DFT results

Ag24As7O32P (R3) by hybrid DFT (HSE06) → formation energy -0.73 eV per atom
Nb14CrO15 (Pmmm) by DFT (r2SCAN) → shear modulus 152 GPa, Young's modulus 380 GPa
BeW4B4(111) slab (Cmcm) by DFT (PBEsol) → work function 4.83 eV
InBiSrBaSeS4 (Cmc2_1) by r²SCAN+rVV10 → bulk modulus 47 GPa
Ta2Al3Gd4TlO16 (P2_1/c) by hybrid DFT (HSE06) → calculated band gap 4.28 eV
CuMgSm(11-20) slab (P-62m) by DFT (r2SCAN) → surface energy 1.05 J/m²
Sn6PdPr2 (Cmmm) by DFT (r2SCAN) → volume 26.7 Å³ per atom
CuV3O9 (C2/c) by DFT (r2SCAN) → density 3.17 g/cm³, energy above competing phases 65 meV/atom, cohesive energy 5.42 eV/atom
ZnTeO4 (P2_1/c) by hybrid DFT (HSE06) → calculated least direct gap 2.55 eV, calculated band gap with spin-orbit coupling 2.56 eV
MoAgO3(210) slab (Pm-3m) by DFT (r2SCAN) → surface energy 1.00 J/m²
RbScTe2 (R-3m) by r²SCAN+rVV10 → bulk modulus 35 GPa
PdW3(001) slab (P4/nmm) by DFT (r2SCAN) (remark: on (001), next to Pd) → barrier to splitting gaseous H2O in r2SCAN 0.46 eV, barrier to splitting adsorbed H2O in r2SCAN 1.01 eV, transition-state energy for splitting H2O in r2SCAN 0.46 eV
LaAsN2(010) slab (P2_1/c) by DFT (r2SCAN) → surface energy 0.44 J/m²
HfTa7Pt8Ga8 (F-43m), neutral Ga vacancy by DFT (r2SCAN) → change of the net moment by a vacancy 0.00 μB
Cs6Zn2O5 (Cm) by r²SCAN+rVV10 → volume 24.9 Å³ per atom
Re2V2Nb4H (Imm2), nonmagnetic calculation by DFT (r2SCAN) → formation energy -0.17 eV per atom